DFT results

According to r2SCAN+rVV10, one HF molecule in amorphous SiO2 (low density) (bottleneck of one cell, d(center–nearest atom) = 2.9 Å in the unperturbed host, guest–host d_min = 2.25 Å for H···O) (remark: the glass is a bond-switching model; a lower path may be missing) has a length of the hop over the barrier of 1.1 Å, a largest net move of an atom of the glass in the hop over the barrier of 0.2 Å, a barrier of that single hop from its shallower side (at coarser settings) of 0.09 eV and a barrier of that single hop from its deeper side (at coarser settings) of 0.09 eV. At the r2SCAN+rVV10 level, one Xe atom in hydrogenated amorphous carbon (a-C:H, 36 at.% H, C96H54 cell) (at the bottleneck of a single glass model, 24-ring of C atoms, centered 1.79 Å from the nearest atom of the undeformed glass, closest gas–glass pair Xe–H at 2.27 Å) (remark: the glass is a bond-switching model) shows a length of the hop over the barrier of 4.7 Å, a largest net move of an atom of the glass in the hop over the barrier of 0.7 Å, a barrier of that single hop from its shallower side (at coarser settings) of 2.02 eV and a barrier of that single hop from its deeper side (at coarser settings) of 3.35 eV. According to r2SCAN+rVV10, one NH3 molecule in a-SiO2 (1 OH per 6 Si, Si36O75H6 supercell) (one amorphous cell, at its Si10O10 ring bottleneck, nearest atom 2.21 Å from the center in the gas-free matrix, minimum penetrant–matrix distance H–O 2.02 Å) (remark: the glass is a bond-switching model; a lower path may be missing) has a length of the hop over the barrier of 1.7 Å, a largest net move of an atom of the glass in the hop over the barrier of 1.4 Å, a barrier of that single hop from its shallower side (at coarser settings) of 0.01 eV and a barrier of that single hop from its deeper side (at coarser settings) of 0.69 eV. According to r2SCAN+rVV10, one NO molecule in amorphous SiOCN with 11 at.% H (Si40O40N18C10H14 model) (at one cell's bottleneck, in a ring of 8 Si, 1 C, 2 N and 5 O atoms, centred 2.2 Å from the nearest atom of the undisturbed glass, closest contact O to H 2.24 Å) (remark: the glass is a bond-switching model; the search can miss sites where the gas takes an electron or reacts; the top is approximate, as no saddle converged) has a length of the hop over the barrier of 5.2 Å, a largest net move of an atom of the glass in the hop over the barrier of 0.0 Å, a barrier of that single hop from its shallower side (at coarser settings) of 0.34 eV and a barrier of that single hop from its deeper side (at coarser settings) of 0.36 eV. According to r2SCAN+rVV10, one He atom in OSG (SiCOH) with a Si-CH2-Si to Si-O-Si ratio of 1:3 (Si32C16O48H32 cell) (one amorphous cell, at its Si7O7 ring bottleneck, nearest atom 2.46 Å from the center in the gas-free matrix, minimum penetrant–matrix distance He–O 2.52 Å) (remark: the glass is a bond-switching model) has a length of the hop over the barrier of 4.5 Å, a largest net move of an atom of the glass in the hop over the barrier of 0.1 Å, a barrier of that single hop from its shallower side (at coarser settings) of 0.10 eV and a barrier of that single hop from its deeper side (at coarser settings) of 0.11 eV. According to r2SCAN+rVV10, one Kr atom in amorphous Si2N2O (at one cell's bottleneck, in a ring of 6 Si, 3 N and 3 O atoms, centred 1.46 Å from the nearest atom of the undisturbed glass, closest contact Kr to Si 2.24 Å) (remark: a learned potential made the glass; bonds of the glass change) has a length of the hop over the barrier of 4.2 Å, a largest net move of an atom of the glass in the hop over the barrier of 1.7 Å, a barrier of that single hop from its shallower side (at coarser settings) of 1.80 eV and a barrier of that single hop from its deeper side (at coarser settings) of 3.21 eV. At the r2SCAN+rVV10 level, one Ne atom in hydrogenated amorphous silicon carbide (SiC:H) with 42% H (modelled as Si40C44H60) (at one cell's bottleneck, centred 1.37 Å from the nearest atom of the undisturbed glass, closest contact Ne to H 2.03 Å) (remark: the glass is a bond-switching model) shows a length of the hop over the barrier of 7.2 Å, a largest net move of an atom of the glass in the hop over the barrier of 0.1 Å, a barrier of that single hop from its shallower side (at coarser settings) of 0.47 eV and a barrier of that single hop from its deeper side (at coarser settings) of 0.49 eV. According to r2SCAN+rVV10, one H2 molecule in amorphous Al2SiO5 (at one cell's bottleneck, in a ring of 4 Al, 4 Si and 8 O atoms, centred 1.62 Å from the nearest atom of the undisturbed glass, closest contact H to O 1.94 Å) (remark: a learned potential made the glass) has a length of the hop over the barrier of 3.4 Å, a largest net move of an atom of the glass in the hop over the barrier of 0.8 Å, a barrier of that single hop from its shallower side (at coarser settings) of 0.32 eV and a barrier of that single hop from its deeper side (at coarser settings) of 1.22 eV. At the r2SCAN+rVV10 level, one H2 molecule in organosilicate glass (SiCOH) with two methyl groups to three Si (modelled as Si27C18O45H54) (at one cell's bottleneck, in a ring of 11 Si and 11 O atoms, centred 1.8 Å from the nearest atom of the undisturbed glass, closest contact H to O 2.29 Å) (remark: the glass is a bond-switching model; the top is approximate, as no saddle converged) shows a length of the hop over the barrier of 4.3 Å, a largest net move of an atom of the glass in the hop over the barrier of 1.8 Å, a barrier of that single hop from its shallower side (at coarser settings) of 0.12 eV and a barrier of that single hop from its deeper side (at coarser settings) of 0.19 eV. According to r2SCAN+rVV10, one HF molecule in fluorinated silica glass (SiOF) at 7 at.% F (simulated as Si36F8O68) (one amorphous cell, at its Si8O8 ring bottleneck, nearest atom 2.23 Å from the center in the gas-free matrix, minimum penetrant–matrix distance H–O 1.76 Å) (remark: the glass is a bond-switching model) has a length of the hop over the barrier of 4.8 Å, a largest net move of an atom of the glass in the hop over the barrier of 0.4 Å, a barrier of that single hop from its shallower side (at coarser settings) of 0.22 eV and a barrier of that single hop from its deeper side (at coarser settings) of 0.26 eV. At the r2SCAN+rVV10 level, one Kr atom in hydrogenated amorphous silicon carbonitride (SiCN:H) with 39% H (modelled as Si36N22C28H54) (at one cell's bottleneck, centred 2 Å from the nearest atom of the undisturbed glass, closest contact Kr to H 2.26 Å) (remark: the glass is a bond-switching model) shows a length of the hop over the barrier of 5.5 Å, a largest net move of an atom of the glass in the hop over the barrier of 2.2 Å, a barrier of that single hop from its shallower side (at coarser settings) of 0.49 eV and a barrier of that single hop from its deeper side (at coarser settings) of 0.84 eV. At the r2SCAN+rVV10 level, one He atom in amorphous ZrO2 (at one cell's bottleneck, in a ring of 4 Zr and 4 O atoms, centred 1.55 Å from the nearest atom of the undisturbed glass, closest contact He to O 2.03 Å) (remark: a learned potential made the glass; bonds of the glass change) shows a length of the hop over the barrier of 4.6 Å, a largest net move of an atom of the glass in the hop over the barrier of 0.2 Å, a barrier of that single hop from its shallower side (at coarser settings) of 1.03 eV and a barrier of that single hop from its deeper side (at coarser settings) of 1.17 eV. At the r2SCAN+rVV10 level, one H2 molecule in amorphous Si30B8O72 (borosilicate glass, 4 B : 15 Si) (closest guest–host pair H···O at 2.40 Å, in one cell's bottleneck, bounded by a ring of 7 Si, 3 B and 10 O and centred 2.49 Å from the nearest atom of the glass without the guest) (remark: the glass is a bond-switching model; one of the path's saddles is unconfirmed, so the barrier may be too low) shows a length of the hop over the barrier of 4.9 Å, a largest net move of an atom of the glass in the hop over the barrier of 0.0 Å, a barrier of that single hop from its shallower side (at coarser settings) of 0.18 eV and a barrier of that single hop from its deeper side (at coarser settings) of 0.21 eV. At the r2SCAN+rVV10 level, one H2O molecule in amorphous Ta2O5 (at one cell's bottleneck, in a ring of 6 Ta and 6 O atoms, centred 0.98 Å from the nearest atom of the undisturbed glass, closest contact H to O 1.75 Å) (remark: a learned potential made the glass; bonds of the glass change; for the intact gas, which may also react with the glass; a lower path may be missing; the top is approximate, as no saddle converged) shows a length of the hop over the barrier of 2.8 Å, a largest net move of an atom of the glass in the hop over the barrier of 1.0 Å, a barrier of that single hop from its shallower side (at coarser settings) of 0.31 eV and a barrier of that single hop from its deeper side (at coarser settings) of 0.97 eV. At the r2SCAN+rVV10 level, one He atom in amorphous phase of HfSiO4 (closest guest–host pair He···O at 2.28 Å, in one cell's bottleneck, bounded by a ring of 3 Hf, 2 Si and 5 O and centred 2.01 Å from the nearest atom of the glass without the guest) (remark: a learned potential made the glass) shows a length of the hop over the barrier of 5.5 Å, a largest net move of an atom of the glass in the hop over the barrier of 0.1 Å, a barrier of that single hop from its shallower side (at coarser settings) of 0.34 eV and a barrier of that single hop from its deeper side (at coarser settings) of 0.47 eV. According to r2SCAN+rVV10, one HF molecule in amorphous silicon oxycarbide with 9% C and no H (modelled as Si42C10O64) (at one cell's bottleneck, in a ring of 13 Si, 1 C and 12 O atoms, centred 2.87 Å from the nearest atom of the undisturbed glass, closest contact H to O 2.29 Å) (remark: the glass is a bond-switching model; for the intact gas, which may also react with the glass; a lower path may be missing) has a length of the hop over the barrier of 2.0 Å, a largest net move of an atom of the glass in the hop over the barrier of 0.1 Å, a barrier of that single hop from its shallower side (at coarser settings) of 0.08 eV and a barrier of that single hop from its deeper side (at coarser settings) of 0.28 eV. At the r2SCAN+rVV10 level, one Ar atom in amorphous phase of Si3N4 (bottleneck site of one supercell, within a ring formed by 5 Si and 5 N atoms, centred 2.03 Å from the closest atom of the undistorted network, shortest contact Ar···Si = 2.40 Å) (remark: a learned potential made the glass; bonds of the glass change) shows a length of the hop over the barrier of 3.6 Å, a largest net move of an atom of the glass in the hop over the barrier of 1.1 Å, a barrier of that single hop from its shallower side (at coarser settings) of 1.08 eV and a barrier of that single hop from its deeper side (at coarser settings) of 3.96 eV. According to r2SCAN+rVV10, one NH3 molecule in phosphosilicate glass with one P to eight Si (modelled as Si32P4O74) (at one cell's bottleneck, in a ring of 8 Si, 1 P and 9 O atoms, centred 1.62 Å from the nearest atom of the undisturbed glass, closest contact N to Si 1.88 Å) (remark: the glass is a bond-switching model; a lower path may be missing) has a length of the hop over the barrier of 3.1 Å, a largest net move of an atom of the glass in the hop over the barrier of 1.1 Å, a barrier of that single hop from its shallower side (at coarser settings) of 0.48 eV and a barrier of that single hop from its deeper side (at coarser settings) of 0.92 eV. According to r2SCAN+rVV10, one N2 molecule in hydrogenated amorphous silicon, with 10% H (modelled as H12Si108) (at one cell's bottleneck, in a ring of 11 Si atoms, centred 1.28 Å from the nearest atom of the undisturbed glass, closest contact N to H 2.22 Å) (remark: a learned potential made the glass; for the intact gas, which may also react with the glass; the gas is partly an ion, which semilocal DFT favours) has a length of the hop over the barrier of 2.3 Å, a largest net move of an atom of the glass in the hop over the barrier of 0.7 Å, a barrier of that single hop from its shallower side (at coarser settings) of 0.02 eV and a barrier of that single hop from its deeper side (at coarser settings) of 0.65 eV. According to r2SCAN+rVV10, one Kr atom in amorphous SiBCN with 8 at.% H (Si28B24N54C8H10 model) (at one cell's bottleneck, in a ring of 5 Si, 2 B, 2 C and 5 N atoms, centred 1.85 Å from the nearest atom of the undisturbed glass, closest contact Kr to B 2.52 Å) (remark: the glass is a bond-switching model) has a length of the hop over the barrier of 10.9 Å, a largest net move of an atom of the glass in the hop over the barrier of 0.0 Å, a barrier of that single hop from its shallower side (at coarser settings) of 2.44 eV and a barrier of that single hop from its deeper side (at coarser settings) of 2.44 eV. At the r2SCAN+rVV10 level, one Ar atom in amorphous phase of Al2O3 (bottleneck site of one supercell, within a ring formed by 6 Al and 6 O atoms, centred 1.42 Å from the closest atom of the undistorted network, shortest contact Ar···Al = 2.45 Å) (remark: a learned potential made the glass; bonds of the glass change) shows a length of the hop over the barrier of 2.7 Å, a largest net move of an atom of the glass in the hop over the barrier of 1.4 Å, a barrier of that single hop from its shallower side (at coarser settings) of 1.17 eV and a barrier of that single hop from its deeper side (at coarser settings) of 1.34 eV. At the r2SCAN+rVV10 level, one N2 molecule in non-crystalline SiCN hydrogenated to 21 at.% H (cell formula Si46N32C26H28) (bottleneck of one simulation box, ring composition Si11C5N6, nearest atom of the unperturbed glass 1.77 Å from the center, minimum guest–host separation r(N···H) = 2.08 Å) (remark: the glass is a bond-switching model; for the intact gas, which may also react with the glass; the top is approximate, as no saddle converged) shows a length of the hop over the barrier of 5.2 Å, a largest net move of an atom of the glass in the hop over the barrier of 0.2 Å, a barrier of that single hop from its shallower side (at coarser settings) of 0.60 eV and a barrier of that single hop from its deeper side (at coarser settings) of 0.73 eV. At the r2SCAN+rVV10 level, one Ne atom in amorphous phase of Nb2O5 (one amorphous cell, at its Nb5O5 ring bottleneck, nearest atom 2.02 Å from the center in the gas-free matrix, minimum penetrant–matrix distance Ne–O 2.32 Å) (remark: a learned potential made the glass; the top is approximate, as no saddle converged) shows a length of the hop over the barrier of 3.7 Å, a largest net move of an atom of the glass in the hop over the barrier of 0.4 Å, a barrier of that single hop from its shallower side (at coarser settings) of 0.13 eV and a barrier of that single hop from its deeper side (at coarser settings) of 1.02 eV. According to r2SCAN+rVV10, one Kr atom in amorphous phase of AlN (bottleneck of one cell, d(center–nearest atom) = 1.99 Å in the unperturbed host, guest–host d_min = 2.35 Å for Kr···Al) (remark: a learned potential made the glass; bonds of the glass change; a lower path may be missing) has a length of the hop over the barrier of 1.1 Å, a largest net move of an atom of the glass in the hop over the barrier of 1.0 Å, a barrier of that single hop from its shallower side (at coarser settings) of 0.25 eV and a barrier of that single hop from its deeper side (at coarser settings) of 0.43 eV. According to r2SCAN+rVV10, one H2O molecule in amorphous carbon-doped silicon oxide (SiCOH) with a methyl/Si molar ratio of one third (represented by Si30C10O55H30) (bottleneck of one cell, d(center–nearest atom) = 1.86 Å in the unperturbed host, guest–host d_min = 1.91 Å for H···O) (remark: the glass is a bond-switching model) has a length of the hop over the barrier of 3.0 Å, a largest net move of an atom of the glass in the hop over the barrier of 0.5 Å, a barrier of that single hop from its shallower side (at coarser settings) of 0.19 eV and a barrier of that single hop from its deeper side (at coarser settings) of 0.20 eV. At the r2SCAN+rVV10 level, one N2 molecule in hydrogenated amorphous silicon nitride (a-SiN:H, 20 at.% H, Si44N62H26 supercell) (diffusion bottleneck in a single cell, Si7N7 ring, centred 1.82 Å from the closest atom of the pristine glass, closest contact N···H at 2.21 Å) (remark: the glass is a bond-switching model; for the intact gas, which may also react with the glass) shows a length of the hop over the barrier of 5.9 Å, a largest net move of an atom of the glass in the hop over the barrier of 0.9 Å, a barrier of that single hop from its shallower side (at coarser settings) of 1.31 eV and a barrier of that single hop from its deeper side (at coarser settings) of 2.03 eV.